Computed values

[PET-MAD-S 1.6 (machine-learned potential)] strontium calcium fluoride SrCaF4 (space group I4_1/amd, tetragonal): ΔE_f = -4.26 eV/atom
[r2SCAN+rVV10] tetradymite (Bi2Te2S) (space group R-3m) (remark: without LO-TO splitting): ω_max(Γ) = 203 cm^-1
[DFT-HSE06] PdGe2 (space group Pnnm): theoretical bandgap energy = 0.00 eV
[DFT-HSE06] SrCaSn2N4 (space group P4mm): theoretical E_g^dir = 2.179 eV